First-principles data

Within DFT-r2SCAN, La4Rh12B3As [Im-3m] is found to have a bare Drude plasma energy of 3.03 eV, a lowest plasmon energy ħω_pl of 12.50 eV, a total solar absorptance of an opaque surface of 49 %, a luminous transmittance T$_{lum}$ for a 10 nm thin film of 22 % and an avg. Im ε$_{inter}$ for λ from 800 to 2500 nm of 17. Within DFT-r2SCAN, Zr2Ga2Al [P4/mbm] is found to have an Al 3p electron count per atom (filled states) of 2.2 and an E$_{F}$-referenced center of mass of the occupied Al 3p partial DOS of -3.53 eV. Within r2SCAN+U, CrTiF6 [P-1, triclinic] is found to have a calculated E$_{g}$ of 1.4 eV. Within r2SCAN shifted to the HSE06 gap, K4V2O7 [C2/m] is found to have an index of refraction at 589 nm for light polarized 39° from the c-axis of 1.72, an index of refraction along b at a wavelength of 589 nm of 1.82 and a 589 nm refractive index along an indicatrix axis inclined at 27° to a of 1.83. C$_{6}$H$_{10}$N$_{18}$O$_{2}$ [P-1] was studied in r2SCAN+rVV10, where its average net Bader charge per C atom equals 1.29 e, its average net Bader charge per H atom equals 0.50 e, its average net Bader charge per O atom equals -0.66 e and its average net Bader charge per N atom equals -0.64 e. Within DFT-r2SCAN, intermetallic Nb$_{6}$WAl [Amm2] is found to have a formation enthalpy of -0.1 eV/atom. Tm3Cu4Si4 [Immm] was studied in DFT-r2SCAN, where its plasma energy equals 3.27 eV, its r.m.s. Fermi speed equals 5.79 ×10⁵ m/s, its resistivity–mean free path product (ρλ) equals 28.9 ×10⁻¹⁶ Ω m², its minimum plasma energy ħω_p equals 2.51 eV, its Drude plasma energy (maximum over directions) equals 4.07 eV and its ρλ product along the best axis equals 20.7 ×10⁻¹⁶ Ω m². Within DFT-r2SCAN, K$_{3}$OsN$_{3}$ (potassium osmium nitride) [Cmcm] is found to have an average volume of potassium atoms by Bader partitioning of 21.3 Å3, an average volume of osmium atoms by Bader partitioning of 23.9 Å3 and an average volume of nitrogen atoms by Bader partitioning of 21.3 Å3. intermetallic Ru$_{2}$HfIn [Fm-3m] was studied in DFT-r2SCAN, where its nearest-neighbour bond length d(Ru–Hf) equals 2.78 Å and its nearest-neighbour bond length d(Ru–In) equals 2.78 Å. C13H20Cl2N2Ru [Cc] was studied in r2SCAN+rVV10 shifted to the HSE06 gap, where its index of refraction at 589 nm for light polarized 34° from the c-axis equals 1.78, its 589 nm refractive index along an indicatrix axis inclined at 38° to a equals 1.82 and its index of refraction along b at a wavelength of 589 nm equals 1.82. Within r2SCAN+U, Fr2PuO3 [Cmc21] is found to have an average net Bader charge per Fr atom of 0.83 e, an average net Bader charge per Pu atom of 2.28 e and an average net Bader charge per O atom of -1.32 e. TbNiB4 [I4/mmm] was studied in DFT-r2SCAN, where its EFG V$_{zz}$ (Ni) equals -3.48 ×10²¹ V/m², its EFG asymmetry parameter η at the Ni site equals 0.80, its magnitude of e²qQ/h at the Ni site equals 13.6 MHz and its highest pure quadrupole resonance frequency of nickel equals 7.50 MHz.